Calculated properties

Ruddlesden-Popper Sr2ZrO4, stress-free | HSE06 on r²SCAN+rVV10 geometries (remark: not checked against measurements) | energy relative to 1 perovskite SrZrO3 + 1 rock-salt SrO: 64.6 meV per formula unit